Crystal; Symmetry; Case; Functional; Result
Co2GeP; P21/c, No. 14; (100) surface, non-spin-polarized; DFT-r2SCAN; work function 4.85 eV
Sc4Ir3; R-3; (11-20) surface; DFT-r2SCAN; work function 3.06 eV
Na2MgCl4; Pbam, No. 55; (011) surface; DFT-r2SCAN; surface energy 0.29 J/m2
Zr3TaC4; Pm-3m, No. 221; -; DFT-r2SCAN; formation energy -0.93 eV/atom
NaPF6; Fm-3m; gap: G0W0; the Bethe-Salpeter equation (on r2SCAN's bands); "height of the first bright exciton above the lowest singlet 1259 meV; separation of the lowest singlet from the first that isn't dark 1259 meV; total oscillator strength of the first bright exciton 6.98 per nm³; best-polarised oscillator strength of the first bright exciton 7.0 per nm³; height of the lowest singlet exciton above the lowest triplet 479.1 meV"
Fe3Al3Sn2; P-1, No. 2; -; DFT-r2SCAN; "shear modulus 56 GPa; Young's modulus 141 GPa"
Y2(SeO3)2(SeO4); C2/c, No. 15; (010) surface; DFT-r2SCAN; surface energy 0.29 J/m2
Hf2MoSi2; P4/mbm, No. 127; (221) surface; DFT-r2SCAN; surface energy 2.37 J/m2